r2SCAN gives the (Vac_Ge + Hᵢ) complex in tetragonal GeO₂ (remark: v_Ge–H_i can rearrange into a lower defect) a (3−/2−) level relative to the valence band maximum of 0.95 eV. r2SCAN gives Snᵢ diffusion in HfO₂ (polar orthorhombic, charge state 0) (remark: this method missed its lab check) a ΔE_m ([1 0 0] direction) of 1.44 eV. r2SCAN with HSE06 band edges gives Vac_O in Al₂O₃ (Pna2₁) (site 4a at 0.02 0.17 0.14, in the growth that favours it most) a defect formation energy of the +2 charge state for E_F at the valence band edge of -5.16 eV, a defect formation energy of the +1 charge state for E_F at the valence band edge of -2.10 eV, a defect formation energy of the 0 charge state for E_F at the valence band edge of 1.29 eV, a defect formation energy of the -1 charge state for E_F at the valence band edge of 7.89 eV and a defect formation energy of the -2 charge state for E_F at the valence band edge of 15.10 eV. r2SCAN on a learned potential's paths gives Alᵢ diffusion in 211 MAX phase Ta₂AlC (path: the easiest) a migration energy of 0.14 eV.